Computed values

CaLaGaO4 [Pnma] by r²SCAN -> temperature derivative of thermal pressure in the a direction at 300 K 2.1 MPa/K, ∂P_b/∂T at constant strain at 300 K 2.2 MPa/K, thermal pressure slope ∂P_th/∂T along c at 300 K 2.3 MPa/K
CuBSe2 [No. 12], electron carriers by r2SCAN + spin-orbit coupling (remark: The undoped crystal's own electrons and holes change the coefficient by 10 μV/K or more up to 10²¹ per cm³ at 300 K, up to 10²¹ at 600 K and up to 10²¹ at 900 K, and the second set's often at heavier doping and lower temperature too. Those values, of which some even have their sign reversed, hang on the overlap, and on giving electrons and holes the same relaxation time. r2SCAN can close a real gap) -> maximum PF/τ at 300 K 0.84 ×10¹⁰ W/(m K² s), maximum PF/τ at 600 K 2.2 ×10¹⁰ W/(m K² s), maximum PF/τ at 900 K 1.6 ×10¹⁰ W/(m K² s)
Sr2ZnAs2 [Cmc21] by r2SCAN+rVV10 and r2SCAN (remark: signs depend on the cell's orientation) -> piezoelectric coefficient d15 -2.2 pC/N, piezoelectric coefficient d24 -18.9 pC/N, piezoelectric coefficient d31 -0.6 pC/N, piezoelectric coefficient d32 -25.7 pC/N, piezoelectric coefficient d33 29.6 pC/N
rocksalt CdO, electron carriers by HSE06 + spin-orbit coupling -> Seebeck coefficient S at T = 600 K and doping concentration 1e+18 cm⁻³ -355 μV K⁻¹, Seebeck coefficient S at T = 600 K and doping concentration 1e+19 cm⁻³ -171 μV K⁻¹, Seebeck coefficient S at T = 600 K and doping concentration 1e+20 cm⁻³ -51 μV K⁻¹
Ba3V4O13 (barium vanadium oxide) [No. 15], electron carriers by r2SCAN + spin-orbit coupling (remark: The electrons are so heavy that they may hop rather than move in bands, which the calculation assumes) -> Seebeck coefficient S at T = 900 K and doping concentration 1e+18 cm⁻³ -764 μV K⁻¹, Seebeck coefficient S at T = 900 K and doping concentration 1e+19 cm⁻³ -566 μV K⁻¹, Seebeck coefficient S at T = 900 K and doping concentration 1e+20 cm⁻³ -367 μV K⁻¹, Seebeck coefficient S at T = 900 K and doping concentration 1e+21 cm⁻³ -159 μV K⁻¹
YGa2BO6 [No. 15], electron carriers by HSE06 + spin-orbit coupling -> maximum PF/τ at 300 K 2.8 ×10¹⁰ W/(m K² s), maximum PF/τ at 600 K 7.7 ×10¹⁰ W/(m K² s), maximum PF/τ at 900 K 14 ×10¹⁰ W/(m K² s)
CaNiPt3O8 (calcium nickel platinum oxide) [No. 166] by r2SCAN+U -> magnetic moment per atom 0.00 Bohr magnetons per atom
alpha-ZnCl2 by r2SCAN+rVV10 (remark: without LO-TO splitting) -> highest Γ-point phonon frequency 307 cm^-1